| Compound | System | Method | Remark | Result |
|---|---|---|---|---|
| gaseous Sb(NH2)⁺ | doublet, cation of: amidoantimony | ωB97X-D3(BJ) | - | Sb–N interatomic distance 1.915 angstrom |
| gaseous Sb(NH2)2⁺ | singlet, cation of: diamidoantimony | ωB97X-D3(BJ) | - | r(Sb-N) (center to ligand) 1.926 angstrom; ∠N–Sb–N 97 degrees |
| gaseous Sb(NH2) | name: amidoantimony | ωB97X-D3(BJ) | a ground state's spin is unsure | Sb–N interatomic distance 2.020 angstrom |